{"compound": "gaseous SnMe3(CF3)", "system": "name: trimethyl(trifluoromethyl)tin", "method": "r²SCAN-D4//ωB97X-D3(BJ)", "remark": "not checked against measurements; the ion is at best metastable; a dipole-bound anion wouldn't show in this basis", "adiabatic electron affinity [eV]": 0.07}
{"compound": "gaseous Rh(thf)", "system": "name: (tetrahydrofuran)rhodium", "method": "ωB97M-V//ωB97X-D3(BJ)", "remark": "not checked against measurements; a ground state's spin is unsure", "AEA to a weakly bound anionic complex of fragments [eV]": 0.62}
{"compound": "gaseous AlMeF2", "system": "name: difluoro(methyl)aluminium", "method": "ωB97M-V//ωB97X-D3(BJ)", "remark": "not checked against measurements", "adiabatic electron affinity [eV]": 0.28, "anion vertical electron detachment energy (VEDE) [eV]": 1.21}
{"compound": "gaseous AlMe3", "system": "name: trimethylaluminium (TMA)", "method": "PBE0-D3(BJ)//ωB97X-D3(BJ)", "remark": "not checked against measurements; the ion is at best metastable", "adiabatic electron affinity [eV]": 0.00, "anion vertical electron detachment energy (VEDE) [eV]": 0.68}
{"compound": "gaseous HfCp(OMe)2", "system": "name: (cyclopentadienyl)dimethoxohafnium", "method": "ωB97M-V//ωB97X-D3(BJ)", "remark": "not checked against measurements; more diffuse functions might bind the anion more; the ion is at best metastable", "adiabatic electron affinity [eV]": -0.01, "anion vertical electron detachment energy (VEDE) [eV]": 0.03}
{"compound": "gaseous CF3COF", "system": "name: trifluoroacetyl fluoride", "method": "PBE0-D3(BJ)//ωB97X-D3(BJ)", "remark": "this method's mean absolute error is over its lab check's limit", "adiabatic electron affinity [eV]": 0.58}
{"compound": "gaseous Ir(MeCp)(cod)", "system": "name: (1,5-cyclooctadiene)(methylcyclopentadienyl)iridium", "method": "B2GP-PLYP-D3(BJ)//ωB97X-D3(BJ)", "remark": "not checked against measurements; the ion is at best metastable", "adiabatic electron affinity [eV]": -0.72, "anion vertical electron detachment energy (VEDE) [eV]": 0.28}
{"compound": "gaseous GeH2(OH)2", "system": "name: dihydroxygermane", "method": "B2GP-PLYP-D3(BJ)//ωB97X-D3(BJ)", "remark": "not checked against measurements; the ion is at best metastable", "adiabatic electron affinity [eV]": -0.65, "anion vertical electron detachment energy (VEDE) [eV]": 0.99}
{"compound": "gaseous SbH2(tBu)", "system": "name: (tert-butyl)dihydridoantimony", "method": "B2GP-PLYP-D3(BJ)//ωB97X-D3(BJ)", "remark": "not checked against measurements; the ion is at best metastable", "adiabatic electron affinity [eV]": -0.60, "anion vertical electron detachment energy (VEDE) [eV]": 0.55}
{"compound": "gaseous CrO", "system": "name: chromium monoxide", "method": "r²SCAN-D4//ωB97X-D3(BJ)", "remark": "not checked against measurements; a ground state's spin is unsure", "adiabatic electron affinity [eV]": 1.25, "anion vertical electron detachment energy (VEDE) [eV]": 1.32}
{"compound": "gaseous ZrF3(NHMe2)", "system": "name: (dimethylamine)trifluorozirconium", "method": "ωB97M-V//ωB97X-D3(BJ)", "remark": "not checked against measurements", "adiabatic electron affinity [eV]": 0.36}
{"compound": "gaseous ZrF2(NMe2)2", "system": "name: bis(dimethylamido)difluorozirconium", "method": "r²SCAN-D4//ωB97X-D3(BJ)", "remark": "not checked against measurements; the ion is at best metastable; a dipole-bound anion wouldn't show in this basis", "adiabatic electron affinity [eV]": 0.00}
{"compound": "gaseous Ta(O)H2", "system": "name: dihydridooxotantalum", "method": "r²SCAN-D4//ωB97X-D3(BJ)", "remark": "not checked against measurements; a ground state's spin is unsure", "adiabatic electron affinity [eV]": 1.30, "anion vertical electron detachment energy (VEDE) [eV]": 1.57}
{"compound": "gaseous Al2Cl6", "system": "name: aluminium trichloride dimer", "method": "r²SCAN-D4//ωB97X-D3(BJ)", "remark": "not checked against measurements", "EA_ad (rearranged anion structure) [eV]": 1.82, "vertical detachment energy (VDE) of the structurally rearranged anion [eV]": 4.80}
{"compound": "gaseous SbH2(SiH3)", "system": "name: dihydrido(silyl)antimony", "method": "PBE0-D3(BJ)//ωB97X-D3(BJ)", "remark": "not checked against measurements; the ion is at best metastable", "adiabatic electron affinity [eV]": -0.02, "anion vertical electron detachment energy (VEDE) [eV]": 0.92}
{"compound": "gaseous FeCpEt", "system": "name: (cyclopentadienyl)(ethyl)iron", "method": "ωB97M-V//ωB97X-D3(BJ)", "remark": "not checked against measurements", "adiabatic electron affinity [eV]": 0.71}